First-principles data

Sn2Ge2SeSTe2 [Pm], (1+1) SL
functional: LDA
conduction-band effective mass: 0.33 m_0

Cs4PdPtC4 [P-3m1], (1+1) SL
functional: PBE
remark: doubtful
conduction-band effective mass: 0.43 m_0